Simulation summary

Formula, Space group, Theory, Lattice parameter a [Å], Unit cell dimension c [Å], Calculated density [g/cm3], Average nearest-neighbor distance ⟨dNN⟩ [Å], Minimum distance from Zn to its nearest neighbors [Å], Distance from zinc to the furthest atom in its first coordination sphere [Å]
Hg6ZnS2Se5, R3m, r²SCAN, 4.260, 73.53, 7.449, 2.578, 2.448, 2.551